At the DFT (r2SCAN) level, triclinic GaAg6Mg [P-1] shows a Vzz(Mg) of 1.66 ×10²¹ V/m², a Mg quadrupolar asymmetry parameter ηQ of 0.08, a magnitude of the Mg quadrupole coupling constant of 7.98 MHz, a highest zero-field quadrupole resonance frequency of the Mg nuclei of 2.39 MHz, a Vzz(Ga) of 8.04 ×10²¹ V/m² and a Ga quadrupolar asymmetry parameter ηQ of 0.10. According to DFT (r2SCAN), cubic RhVSb [F-43m] has an absorption cross section per unit volume of a small sphere in water from 400 to 700 nm of 9.4 μm²/μm³ and an absorption cross section per unit volume of a small sphere in water from 700 to 1350 nm of 5.4 μm²/μm³. At the DFT (r2SCAN) level, α-pentalithium aluminate shows a theoretical lowest direct bandgap of 5.65 eV. According to DFT (r2SCAN), orthorhombic AgSrGe [Imm2] has a R(450 nm) of 56 %, a R(550 nm) of 51 %, a R(633 nm) of 47 % and a R(650 nm) of 46 %.